Computed values

Compound  Space group  System  Functional  Remark  Result
GaY2BSb4  Pm  -  TPSS  -  average DOS within approximately ±0.2 eV of the Fermi level 0.299 states/eV per atom
SnHfSe2Te2  -  2D sheet, uniaxial ΔL/L0 = +4% along the in-plane direction orthogonal to a shortest lattice vector  r2SCAN meta-GGA  -  average DOS within approximately ±0.2 eV of the Fermi level 0.175 states/eV per atom
VSnS2Se2  -  sheet  WC  -  average DOS within approximately ±0.2 eV of the Fermi level 0.507 states/eV per atom; spin polarisation of the electronic states near the Fermi level 58.54 %; maximum spin magnetic moment on a single atom 0.867 μ_B
orthorhombic TiNbSi4  Amm2  same cell size and shape as HfTiSi4  MS2  -  average DOS within approximately ±0.2 eV of the Fermi level 0.429 states/eV per atom
PtPdSi4  R-3m  +4.5% shear strain between [1-100] and [0001]  MS2  -  average DOS within approximately ±0.2 eV of the Fermi level 0.415 states/eV per atom
FeZnPBr  -  2D sheet  DFT (PBEsol)  not the ground state  average DOS within approximately ±0.2 eV of the Fermi level 0.503 states/eV per atom; spin polarisation of the electronic states near the Fermi level -52.89 %; maximum spin magnetic moment on a single atom 2.427 μ_B
hexagonal Cr2NbC3  P-62m  at p = 10 GPa  DFT (PBEsol)  -  average DOS within approximately ±0.2 eV of the Fermi level 0.545 states/eV per atom
trigonal Mo2W  P-3m1  +1.2% (0001) biaxial strain  DFT-LDA  -  average DOS within approximately ±0.2 eV of the Fermi level 0.590 states/eV per atom; average Fermi velocity 7.197 10⁵ m/s
monoclinic CoPt3B4  Pm  -  PW91  -  average DOS within approximately ±0.2 eV of the Fermi level 0.242 states/eV per atom
orthorhombic TiZr2N3  Immm  -  DFT-LDA  -  average DOS within approximately ±0.2 eV of the Fermi level 0.392 states/eV per atom
monoclinic NiFe3C4  Cm  -  DFT (PBE)  -  average DOS within approximately ±0.2 eV of the Fermi level 0.587 states/eV per atom; spin polarisation of the electronic states near the Fermi level -23.76 %; maximum spin magnetic moment on a single atom 1.948 μ_B
B2 NiSi  Pm-3m  -  DFT (PBEsol)  -  average DOS within approximately ±0.2 eV of the Fermi level 0.286 states/eV per atom; average Fermi velocity 6.875 10⁵ m/s; relative total energy (P213 phase taken as zero) 120.1 meV per atom
orthorhombic MoTiHf2Si4  Pmmm  at p = 16 GPa  r2SCAN meta-GGA  -  average DOS within approximately ±0.2 eV of the Fermi level 0.504 states/eV per atom
rhombohedral InBPSb  R3m  -  rev-vdW-DF2  -  average DOS within approximately ±0.2 eV of the Fermi level 0.338 states/eV per atom; average Fermi velocity 8.347 10⁵ m/s
Zr2CS MAX phase  P63/mmc  at 2.5 GPa  DFT-LDA  -  average DOS within approximately ±0.2 eV of the Fermi level 0.190 states/eV per atom
MoTe2  -  2D sheet, ΔL/L0 = +1.5% along the in-plane direction orthogonal to a shortest lattice vector, other dimensions clamped  DFT (PBE)  doubtful  average DOS within approximately ±0.2 eV of the Fermi level 0.242 states/eV per atom